Task: estimate the r2SCAN result for Heusler ScNi2Sn (Fm-3m).
Answer: G 59 GPa and modulus of elasticity in tension 155 GPa

Task: estimate the r2SCAN+rVV10 result for InCs3Sb2 (Ibam).
Answer: ΔE_f -0.6 eV/atom

Q: What does r2SCAN's bands fitted to HSE06's (with spin-orbit coupling) give for wurtzite SiC (temperature: 300, bands: hse06, carriers: holes, doping: 19)?
A: The HSE06+SOC band gap of the bands used is 3.16 eV.

Q: What does HSE06 give for Ta3HfSiB3O16 (P-4m2)?
A: The theoretical bandgap is 5.2 eV.

Task: estimate the r2SCAN result for Rb2GeH2 (P-1) (wavelength: 555, thickness: 200).
Answer: 555 nm reflectivity contrast between light polarizations 13 points

Q: What does vdW-DF-cx give for SrSbF (P2_1/m)?
A: The D_calc is 5.06 g cm⁻³, the ΔE vs. competing phases is 76 meV atom⁻¹ and the DOS(E_F) is 0.19 per eV per atom.

Q: What does r2SCAN+U give for MoMgO4 (I4_132)?
A: The ΔE vs. competing phases is 79 meV atom⁻¹.

Q: What does r2SCAN give for Sr2(O2)F2 (C2/m)?
A: The dimensionless Fröhlich parameter α (electrons) is 5.04, the electron Fröhlich polaron binding energy E_pol is 259.3 meV, the Fröhlich α_h is 8.53, the mean LO-phonon energy E_LO is 48 meV, the optical dielectric constant entering the Fröhlich polaron model is 2.54 and the zero-frequency permittivity ε(0) used in polaron modelling is 7.2.

Task: estimate the r2SCAN result for V2Zr2C3 (C2/m).
Answer: D_calc 6.12 g cm⁻³, ΔE vs. competing phases 4 meV atom⁻¹, cohesive energy 7.04 eV/atom and DOS(E_F) 0.40 per eV per atom

Q: What does r2SCAN+rVV10 give for Pt3Ge2Sb (Cmcm)?
A: The ΔE_f is -0.4 eV/atom.

Q: What does HSE06 give for As2O5 (Pnma)?
A: The theoretical bandgap is 3.0 eV.

Task: estimate the r2SCAN with the gap of HSE06, with independent particles result for Sc5Y10TlK14S30 (C2).
Answer: extinction coefficient k of the film at 193 nm 1.16 and n (film, λ = 193 nm) 2.20